crystal	space group	case	functional	remark	relative energy (reference: run with ferromagnetic initial moments) [meV per Co atom]
LaCoO3	Imma	no spin	LDA (VWN)	doubtful: it includes the strain energy of another functional's geometry	-15.56